{"formula": "InGaZnO4 with an amorphous structure", "case": "O atom (bonded to 1 Ga and 2 Zn; 2.74 Å from the defect) at an O vacancy holding two H (charge +2; as one H on metal and a hydroxyl; the missing O was bonded to 2 Ga and 1 Zn; nearest metals Ga at 1.8 Å, Ga at 1.9 Å, Zn at 2.5 Å, Zn at 3.9 Å and Ga at 3.9 Å)", "xc": "HSE06 on r2SCAN geometries", "remark": "such values missed their lab check; a learned potential made the glass", "C_Q(¹⁷O) [MHz]": 6.13}